When the gas-phase reaction TiCp2Et2 → TiCp2Et + Et is calculated with a collision-limit estimate on CCSD(T)//PBE0-D3(BJ) (remark: not checked against measurements), the maximum possible log10 k∞ at 200 °C, k∞ in s⁻¹ is 1.5, the maximum possible log10 k∞ at 300 °C, k∞ in s⁻¹ is 4.9 and the maximum possible log10 k∞ at 400 °C, k∞ in s⁻¹ is 7.2.
We ran a collision-limit estimate on PBE0-D3(BJ) on the gas-phase reaction BH3(AsH3) → BH3 + AsH3 (remark: not checked against measurements) and found that its maximum possible log10 k∞ at 200 °C, k∞ in s⁻¹ is 7.9, its maximum possible log10 k∞ at 300 °C, k∞ in s⁻¹ is 9.4 and its maximum possible log10 k∞ at 400 °C, k∞ in s⁻¹ is 10.5.
We ran a collision-limit estimate on r2SCAN-D4//PBE0-D3(BJ) on the gas-phase reaction Si(NMe2)3(OEt) → Si(NMe2)3 + OEt (remark: not checked against measurements) and found that its maximum possible log10 k∞ at 200 °C, k∞ in s⁻¹ is -30.3, its maximum possible log10 k∞ at 300 °C, k∞ in s⁻¹ is -21.4 and its maximum possible log10 k∞ at 400 °C, k∞ in s⁻¹ is -15.1.
When the gas-phase reaction [YPh3]2 → 2 YPh3 is calculated with a collision-limit estimate on r2SCAN-D4//PBE0-D3(BJ) (remark: not checked against measurements), the maximum possible log10 k∞ at 200 °C, k∞ in s⁻¹ is -10.1, the maximum possible log10 k∞ at 300 °C, k∞ in s⁻¹ is -4.6 and the maximum possible log10 k∞ at 400 °C, k∞ in s⁻¹ is -0.7.
When the gas-phase reaction La(vinyl)3 → La(vinyl)2 + vinyl is calculated with a collision-limit estimate on r2SCAN-D4//PBE0-D3(BJ) (remark: not checked against measurements), the maximum possible log10 k∞ at 200 °C, k∞ in s⁻¹ is -14.8, the maximum possible log10 k∞ at 300 °C, k∞ in s⁻¹ is -8.9 and the maximum possible log10 k∞ at 400 °C, k∞ in s⁻¹ is -4.8.
We ran a collision-limit estimate on ωB97M(2)//PBE0-D3(BJ) on the gas-phase reaction GeFCl3 → GeCl3 + F (remark: not checked against measurements) and found that its maximum possible log10 k∞ at 200 °C, k∞ in s⁻¹ is -38.0, its maximum possible log10 k∞ at 300 °C, k∞ in s⁻¹ is -28.3 and its maximum possible log10 k∞ at 400 °C, k∞ in s⁻¹ is -21.5.
When the gas-phase reaction Ru(PF3)5 → Ru(PF3)4 + PF3 is calculated with a collision-limit estimate on ωB97M-V//PBE0-D3(BJ) (remark: not checked against measurements), the maximum possible log10 k∞ at 200 °C, k∞ in s⁻¹ is 0.1, the maximum possible log10 k∞ at 300 °C, k∞ in s⁻¹ is 3.6 and the maximum possible log10 k∞ at 400 °C, k∞ in s⁻¹ is 6.0.
When the gas-phase reaction ZnMe(CF3) → Zn(CF3) + Me is calculated with a collision-limit estimate on ωB97M-V//PBE0-D3(BJ) (remark: not checked against measurements), the maximum possible log10 k∞ at 200 °C, k∞ in s⁻¹ is -16.6, the maximum possible log10 k∞ at 300 °C, k∞ in s⁻¹ is -10.6 and the maximum possible log10 k∞ at 400 °C, k∞ in s⁻¹ is -6.3.
When the gas-phase reaction [CuBr]2 → 2 CuBr is calculated with a collision-limit estimate on r2SCAN-D4//PBE0-D3(BJ) (remark: not checked against measurements), the maximum possible log10 k∞ at 200 °C, k∞ in s⁻¹ is -9.1, the maximum possible log10 k∞ at 300 °C, k∞ in s⁻¹ is -4.6 and the maximum possible log10 k∞ at 400 °C, k∞ in s⁻¹ is -1.4.
We ran a collision-limit estimate on PBE0-D3(BJ) on the gas-phase reaction TaOCl3 → TaOCl2 + Cl (remark: not checked against measurements) and found that its maximum possible log10 k∞ at 200 °C, k∞ in s⁻¹ is -34.3, its maximum possible log10 k∞ at 300 °C, k∞ in s⁻¹ is -25.4 and its maximum possible log10 k∞ at 400 °C, k∞ in s⁻¹ is -19.1.
We ran a collision-limit estimate on CCSD(T)//PBE0-D3(BJ) on the gas-phase reaction AlMe2(dmp) → AlMe2 + dmp (dmp: 3-dimethylaminopropyl) (remark: not checked against measurements) and found that its maximum possible log10 k∞ at 200 °C, k∞ in s⁻¹ is -26.7, its maximum possible log10 k∞ at 300 °C, k∞ in s⁻¹ is -18.4 and its maximum possible log10 k∞ at 400 °C, k∞ in s⁻¹ is -12.6.
When the gas-phase reaction CdF → Cd + F is calculated with a collision-limit estimate on ωB97M(2)//PBE0-D3(BJ) (remark: not checked against measurements), the maximum possible log10 k∞ at 200 °C, k∞ in s⁻¹ is -12.9, the maximum possible log10 k∞ at 300 °C, k∞ in s⁻¹ is -8.1 and the maximum possible log10 k∞ at 400 °C, k∞ in s⁻¹ is -4.8.
When the gas-phase reaction RhCp(CO)(SMe2) → RhCp(SMe2) + CO is calculated with a collision-limit estimate on r2SCAN-D4//PBE0-D3(BJ) (remark: not checked against measurements; a ground state's spin is unsure), the maximum possible log10 k∞ at 200 °C, k∞ in s⁻¹ is -9.5, the maximum possible log10 k∞ at 300 °C, k∞ in s⁻¹ is -4.5 and the maximum possible log10 k∞ at 400 °C, k∞ in s⁻¹ is -1.0.
When the gas-phase reaction SePhCl → SeCl + Ph is calculated with a collision-limit estimate on CCSD(T)//PBE0-D3(BJ) (remark: not checked against measurements), the maximum possible log10 k∞ at 200 °C, k∞ in s⁻¹ is -15.7, the maximum possible log10 k∞ at 300 °C, k∞ in s⁻¹ is -9.7 and the maximum possible log10 k∞ at 400 °C, k∞ in s⁻¹ is -5.6.
We ran a collision-limit estimate on ωB97M-V//PBE0-D3(BJ) on the gas-phase reaction Lu(OH)3 → Lu(OH)2 + OH (remark: not checked against measurements) and found that its maximum possible log10 k∞ at 200 °C, k∞ in s⁻¹ is -38.2, its maximum possible log10 k∞ at 300 °C, k∞ in s⁻¹ is -28.5 and its maximum possible log10 k∞ at 400 °C, k∞ in s⁻¹ is -21.7.
We ran a collision-limit estimate on r2SCAN-D4//PBE0-D3(BJ) on the gas-phase reaction Al(dmp)3 → Al(dmp)2 + dmp (dmp: 3-dimethylaminopropyl) (remark: not checked against measurements) and found that its maximum possible log10 k∞ at 200 °C, k∞ in s⁻¹ is -11.3, its maximum possible log10 k∞ at 300 °C, k∞ in s⁻¹ is -5.5 and its maximum possible log10 k∞ at 400 °C, k∞ in s⁻¹ is -1.4.
We ran a collision-limit estimate on ωB97M(2)//PBE0-D3(BJ) on the gas-phase reaction BH(NMe2)2 → BH(NMe2) + NMe2 (remark: not checked against measurements) and found that its maximum possible log10 k∞ at 200 °C, k∞ in s⁻¹ is -32.3, its maximum possible log10 k∞ at 300 °C, k∞ in s⁻¹ is -23.2 and its maximum possible log10 k∞ at 400 °C, k∞ in s⁻¹ is -16.8.
When the gas-phase reaction Co(CO)2(NO)(NMe3) → Co(CO)(NO)(NMe3) + CO is calculated with a collision-limit estimate on r2SCAN-D4//PBE0-D3(BJ) (remark: not checked against measurements; the functionals disagree widely; the program warned about an electronic state), the maximum possible log10 k∞ at 200 °C, k∞ in s⁻¹ is -0.3, the maximum possible log10 k∞ at 300 °C, k∞ in s⁻¹ is 3.0 and the maximum possible log10 k∞ at 400 °C, k∞ in s⁻¹ is 5.3.
We ran a collision-limit estimate on PBE0-D3(BJ) on the gas-phase reaction Rh(hfac)(chd) → Rh(chd) + hfac (chd: 1,3-cyclohexadiene, hfac: hexafluoroacetylacetonato) (remark: not checked against measurements; a structure keeps a stray imaginary mode) and found that its maximum possible log10 k∞ at 200 °C, k∞ in s⁻¹ is -30.7, its maximum possible log10 k∞ at 300 °C, k∞ in s⁻¹ is -21.5 and its maximum possible log10 k∞ at 400 °C, k∞ in s⁻¹ is -15.0.
We ran a collision-limit estimate on r2SCAN-D4//PBE0-D3(BJ) on the gas-phase reaction W(CO)5(thf) → W(CO)4(thf) + CO (thf: tetrahydrofuran) (remark: not checked against measurements) and found that its maximum possible log10 k∞ at 200 °C, k∞ in s⁻¹ is -1.4, its maximum possible log10 k∞ at 300 °C, k∞ in s⁻¹ is 2.0 and its maximum possible log10 k∞ at 400 °C, k∞ in s⁻¹ is 4.3.
We ran a collision-limit estimate on ωB97M(2)//PBE0-D3(BJ) on the gas-phase reaction Sn(iPr)(NMe2)3 → Sn(iPr)(NMe2)2 + NMe2 (remark: not checked against measurements) and found that its maximum possible log10 k∞ at 200 °C, k∞ in s⁻¹ is -7.7, its maximum possible log10 k∞ at 300 °C, k∞ in s⁻¹ is -2.8 and its maximum possible log10 k∞ at 400 °C, k∞ in s⁻¹ is 0.7.
When the gas-phase reaction Nb(NtBu)Et3 → Nb(NtBu)Et2 + Et is calculated with a collision-limit estimate on r2SCAN-D4//PBE0-D3(BJ) (remark: not checked against measurements), the maximum possible log10 k∞ at 200 °C, k∞ in s⁻¹ is -8.3, the maximum possible log10 k∞ at 300 °C, k∞ in s⁻¹ is -3.4 and the maximum possible log10 k∞ at 400 °C, k∞ in s⁻¹ is 0.0.
When the gas-phase reaction CrO2 → CrO + O is calculated with a collision-limit estimate on r2SCAN-D4//PBE0-D3(BJ) (remark: not checked against measurements), the maximum possible log10 k∞ at 200 °C, k∞ in s⁻¹ is -41.9, the maximum possible log10 k∞ at 300 °C, k∞ in s⁻¹ is -31.7 and the maximum possible log10 k∞ at 400 °C, k∞ in s⁻¹ is -24.5.
We ran a collision-limit estimate on r2SCAN-D4//PBE0-D3(BJ) on the gas-phase reaction Cu(hfac)(PEt3) → Cu(hfac) + PEt3 (hfac: hexafluoroacetylacetonato) (remark: not checked against measurements) and found that its maximum possible log10 k∞ at 200 °C, k∞ in s⁻¹ is -7.1, its maximum possible log10 k∞ at 300 °C, k∞ in s⁻¹ is -2.5 and its maximum possible log10 k∞ at 400 °C, k∞ in s⁻¹ is 0.6.
We ran a collision-limit estimate on ωB97M(2)//PBE0-D3(BJ) on the gas-phase reaction Ir(hfac)(C2H4)2 → Ir(hfac)(C2H4) + C2H4 (hfac: hexafluoroacetylacetonato) (remark: not checked against measurements) and found that its maximum possible log10 k∞ at 200 °C, k∞ in s⁻¹ is -7.8, its maximum possible log10 k∞ at 300 °C, k∞ in s⁻¹ is -3.0 and its maximum possible log10 k∞ at 400 °C, k∞ in s⁻¹ is 0.3.
When the gas-phase reaction SnCl4(py) → SnCl4 + pyridine (py: pyridine) is calculated with a collision-limit estimate on ωB97M-V//PBE0-D3(BJ) (remark: not checked against measurements), the maximum possible log10 k∞ at 200 °C, k∞ in s⁻¹ is 10.9, the maximum possible log10 k∞ at 300 °C, k∞ in s⁻¹ is 12.1 and the maximum possible log10 k∞ at 400 °C, k∞ in s⁻¹ is 13.0.
We ran a collision-limit estimate on ωB97M-V//PBE0-D3(BJ) on the gas-phase reaction SnH3(OEt) → SnH2(OEt) + H (remark: not checked against measurements) and found that its maximum possible log10 k∞ at 200 °C, k∞ in s⁻¹ is -17.2, its maximum possible log10 k∞ at 300 °C, k∞ in s⁻¹ is -11.2 and its maximum possible log10 k∞ at 400 °C, k∞ in s⁻¹ is -7.0.
When the gas-phase reaction AuMe(vtms) → AuMe + SiMe3(vinyl) (vtms: vinyltrimethylsilane) is calculated with a collision-limit estimate on ωB97M(2)//PBE0-D3(BJ) (remark: not checked against measurements), the maximum possible log10 k∞ at 200 °C, k∞ in s⁻¹ is 2.8, the maximum possible log10 k∞ at 300 °C, k∞ in s⁻¹ is 5.4 and the maximum possible log10 k∞ at 400 °C, k∞ in s⁻¹ is 7.2.
When the gas-phase reaction Si(GeH3)F3 → SiF3 + GeH3 is calculated with a collision-limit estimate on r2SCAN-D4//PBE0-D3(BJ) (remark: not checked against measurements), the maximum possible log10 k∞ at 200 °C, k∞ in s⁻¹ is -15.9, the maximum possible log10 k∞ at 300 °C, k∞ in s⁻¹ is -10.0 and the maximum possible log10 k∞ at 400 °C, k∞ in s⁻¹ is -5.8.
When the gas-phase reaction BCl2(NC4H8) → BCl2 + NC4H8 (NC4H8: pyrrolidino) is calculated with a collision-limit estimate on PBE0-D3(BJ) (remark: not checked against measurements), the maximum possible log10 k∞ at 200 °C, k∞ in s⁻¹ is -36.0, the maximum possible log10 k∞ at 300 °C, k∞ in s⁻¹ is -26.2 and the maximum possible log10 k∞ at 400 °C, k∞ in s⁻¹ is -19.4.
We ran a collision-limit estimate on ωB97M-V//PBE0-D3(BJ) on the gas-phase reaction Hf(CF3)(NMe2)3 → Hf(NMe2)3 + CF3 (remark: not checked against measurements) and found that its maximum possible log10 k∞ at 200 °C, k∞ in s⁻¹ is -21.5, its maximum possible log10 k∞ at 300 °C, k∞ in s⁻¹ is -14.3 and its maximum possible log10 k∞ at 400 °C, k∞ in s⁻¹ is -9.3.
We ran a collision-limit estimate on r2SCAN-D4//PBE0-D3(BJ) on the gas-phase reaction Ru(dmap)3 → Ru(dmap)2 + dmap (dmap: 1-dimethylamino-2-propoxo) (remark: not checked against measurements; a ground state's spin is unsure) and found that its maximum possible log10 k∞ at 200 °C, k∞ in s⁻¹ is -4.9, its maximum possible log10 k∞ at 300 °C, k∞ in s⁻¹ is -0.2 and its maximum possible log10 k∞ at 400 °C, k∞ in s⁻¹ is 3.2.